Computed values

At the r²SCAN level, MgRhAuIn intermetallic (P4mm, No. 99) shows a g(EF) of 0.34 per eV per atom.

At the r²SCAN level, HfAg (P4/nmm) shows a g(EF) of 0.53 per eV per atom.

At the r²SCAN level, ScMgPd4In2 (R-3m) shows a g(EF) of 0.33 per eV per atom.

According to r²SCAN, Ca2Zn2In (C2/m) has a g(EF) of 0.57 per eV per atom.